CHC on β-Mo$_2$N(001) with both Mo and N atoms in the terminating layer | optB88-vdW//rev-vdW-DF2 (remark: the same calculation in rev-vdW-DF2 missed its lab check) | energy of formation from CH$_4$(g) and H$_2$(g) 2.12 eV
(001)-oriented Si with an otherwise H-saturated 2×1 surface reconstruction, reaction B(CH3)3(g) → B(CH3)2* + CH3* (dissociative adsorption) at the two atoms of one dimer (bare Si and bare Si), 2.36 nm² cell | r²SCAN+rVV10 | saddle-point distance R(B···Si) of the bond formed in the reaction 2.21 Å | saddle-point distance R(C···Si) of the bond formed in the reaction 2.38 Å | TS bond length of the scissile B-C bond 1.66 Å
hydroxylated m-ZrO$_2$($\bar{1}$11) with 4.5 × 10¹⁴ bridging OH/cm², tricarbonyl(trimethylenemethane)ruthenium adsorbed on a full inhibitor layer of butanethiol (bound by BuSH + OH* → C4H9S* + H2O; 3.0 per nm²), 1.33 nm² cell, gas at 10 Pa | transition-state theory on r²SCAN+rVV10 (remark: not checked against measurements; with estimated vibrations) | log10(equilibrium coverage) of the molecularly adsorbed species at 250 °C, as a fraction of sites and with reactions neglected -6.5
amorphous SiO$_2$ with 4.1 OH/nm², reaction OH* + MeSO3H → O3SMe* + H2O (surface group's replacement), 1.45 nm² cell | rev-vdW-DF2//r²SCAN+rVV10 (remark: not checked against measurements; one patch of a glass that a learned potential made) | precursor-state adsorption energy before reaction (negative = bound) -1.07 eV | reaction energy ΔE, separated reactants → separated products -0.37 eV | energy change from the separated reactants to the separated products, at the energetically preferred site found -0.40 eV | pre-desorption reaction energy, from separated reactants to adsorbed products -0.88 eV | desorption energy E$_{des}$ (gaseous product) 0.51 eV
polar orthorhombic (Pca21) HfO2 with Sc on 3.12% of the cation sites and Ta on 3.12% of the cation sites, stress-free, one quasi-random Hf30ScTaO64 cell, lowest unconstrained path found for polarization reversal in 32 formula units | HSE06 on r²SCAN+rVV10 geometries | theoretical energy band gap (at the transition state) 5.5 eV
non-crystalline InGaZnO$_4$ formed by cooling at 3 kelvin per picosecond, O atom (bonded to 2 In, 1 Ga and 1 Zn; 3.65 Å from the defect) at an O vacancy holding one H (charge +1; as H on metal; the missing O was bonded to 1 Ga and 3 Zn; nearest metals Ga at 1.8 Å, Zn at 1.9 Å, Zn at 2.9 Å, Zn at 3.1 Å and Ga at 3.3 Å) | r²SCAN (remark: not checked against measurements; a learned potential made the glass; includes a lasting rearrangement of the glass; without the cell's charged background, about 0.2 eV higher per unit of positive charge; with the core hole its sign may differ) | initial-state oxygen 1s core-electron binding energy minus its mean value in the film without defects -0.13 eV | initial-state O 1s core-level binding energy shift relative to the same atom in the defect-free structure 0.11 eV
an adlayer of atomic N on Mo/Si-terminated tetragonal MoSi2(110), 1.25 nm² cell | r²SCAN+rVV10//rev-vdW-DF2 (remark: not checked against measurements; the surface itself rearranges; lies above a mixture of thinner and denser layers in rev-vdW-DF2; may be far too high, as forms that rebuild the surface were set aside) | E$_f$ per adsorbate at 12.8 nm⁻² (average, referenced to N$_2$(g)) -0.50 eV
Al-site Ti at the symmetric tilt grain boundary with (101) boundary plane and [010] tilt axis in θ-CuAl$_2$, one solute atom per 0.92 nm² | PBEsol (remark: not checked against measurements; a lower structure of the clean boundary exists) | Rice-Wang change in cleavage work per impurity atom (negative when embrittling), impurity at its minimum-energy site on either cleaved surface 0.19 eV
amorphous In-Ga-O with In:Ga = 3:1, O atom (bonded to 4 In; 3.72 Å from the defect) at an O vacancy (charge +2; the missing O was bonded to 3 In and 1 Ga; nearest metals In at 2.2 Å, Ga at 2.3 Å, In at 2.3 Å, In at 2.8 Å and Ga at 3.1 Å) | r²SCAN (remark: such values missed their lab check; a learned potential made the glass) | oxygen-17 quadrupolar coupling C_Q -1.98 MHz | EFG asymmetry parameter η 0.55
clean (0001) facet of Ru, (2,4-dimethylpentadienyl)(ethylcyclopentadienyl)ruthenium adsorbed on a full inhibitor layer of aniline (bound by aniline → C6H6N* + ½ H2; 1.9 per nm²), 1.57 nm² cell, gas at 10 Pa | transition-state theory on optB88-vdW//r²SCAN+rVV10 (remark: not checked against measurements; with estimated vibrations) | log10(equilibrium coverage) of the molecularly adsorbed species at 250 °C, as a fraction of sites and with reactions neglected -4.9
Al3Nb in I4/mmm, randomly placed Al atoms on Nb sites, D022 structure, 6.2 per 100 lattice sites, or 25% of the Nb sites | r²SCAN on PBEsol geometries | approximate relative contribution of aluminum to the PDOS at E$_F$ 28 % | approximate relative contribution of niobium to the PDOS at E$_F$ 72 %
O$_2$/Si$_{0.5}$Ge$_{0.5}$(100) adsorption system, clean p(2×2) substrate with buckled dimers, coverage 0.82 per nm², intact | r²SCAN+rVV10 (remark: one random arrangement of the alloy; at best metastable, as a reacted form is lower in r2SCAN+rVV10) | d$_{min}$(O_ads-Ge_surf) 1.88 Å | d$_{min}$(O_ads-Si_surf) 1.71 Å | largest change in oxygen-oxygen bond length on adsorption 0.281 Å